Computed values

At the r²SCAN+rVV10 level, the reaction O-H* + Hf(NMe2)4 → O-Hf(NMe2)3* + HNMe2 (first ligand exchange) on hydroxylated rutile SnO₂(110) with 4.7 terminal OH and 4.7 bridging OH per nm² (1.29 nm² slab cell) (remark: charge probably enters the slab's conduction band, so it's sensitive to the k-mesh and method; sensitive to the slab's thickness) shows a new Hf-O bond length in the product of 2.23 Å.